Task: estimate the SevenNet-l3i5+D3(BJ) (machine-learned potential) result for magnesium cadmium mercury sulfide (MgCd2HgS4) [Cm, No. 8].
Answer: average volume per atom 24.7 Å3/atom

In the lab, unstrained BeSe (zincblende, F-43m) shows a smallest direct gap of 5.5 eV (direct gap at zone centre).
Task: estimate the GGA-PBEsol result for wurtzite BeSe (biaxially strained by +3% in the (0001) plane, cell otherwise fixed).
Answer: calculated Eg (direct) 3.558 eV

Q: What does GGA-PBEsol give for GeNiTi half-Heusler?
A: The softest optical mode frequency at q = 0 (negative if unstable) is 245.9 1/cm, the average ε∞ is 21.69, the isotropically averaged refractive index n(λ → ∞) is 4.657 and the birefringence n∥ − n⊥ relative to the optic axis is 0.000.

Task: estimate the rSCAN result for Ge3SiSn6 [R3m, No. 160] (biaxially strained by +1.6% in the (0001) plane, cell otherwise fixed).
Answer: DOS within ~0.2 eV of EF 0.120 states/eV per atom